When Eu$_{2}$In [Pnma] is calculated with DFT-r2SCAN, the shear modulus is 13.4 GPa, the Young's modulus is 34.3 GPa, the Poisson's ratio is 0.28, the D$_{calc}$ is 6.86 g/cc, the bulk modulus −V(∂P/∂V) is 24.8 GPa and the universal anisotropy is 0.46.